First-principles data

As<sub>2</sub>BaCoCu [I-4m2] was studied in PW91, where its density of states within about 0.2 eV of the Fermi level equals 0.814 states/eV per atom, its spin polarisation near the Fermi level equals -28.47 % and its largest spin moment on one atom equals 0.871 μB.

Within r2SCAN, a substitutional nitrogen impurity at the sulfur site in Cd<sub>3</sub>S<sub>2</sub>Se [P-3m1] (1-in-8 replacement) is found to have a substitution energy of 4.11 eV.

Within PBE, a substitutional titanium impurity at the zirconium site in CWZr [P3m1] (1-in-9 replacement) is found to have a density of states within about 0.4 eV of the Fermi level of 0.543 states/eV per atom.

Within MACE-MPA-0 (machine-learned potential), Co<sub>3</sub>GeSi<sub>2</sub>Ti<sub>3</sub> [P-6] is found to have a bulk modulus of 186 GPa.

Within SevenNet-0 (machine-learned potential), CSeTa<sub>2</sub> [P-6m2] is found to have an energy of formation of -0.48 eV/atom.

A (010)-oriented surface of GaAlIn2P4 [Cm] (thickness t = 4.0 Å) was studied in PBE0@PBE, where its ionization energy equals 6.40 eV.

The (100) face of wakefieldite (yttrium orthovanadate) (10.7 Å thick) was studied in PBEsol, where its ionization energy equals 7.32 eV.

GaGe<sub>2</sub>V [P3m1] was studied in PET-OMat-S (machine-learned potential), where its shear modulus (Hill average) equals 12.10 GPa, its Young's modulus (Hill average) equals 34.01 GPa, its elastic constant C11 equals 85.64 GPa, its elastic constant C12 equals 69.43 GPa, its elastic constant C13 equals 29.61 GPa and its elastic constant C33 equals 112.7 GPa.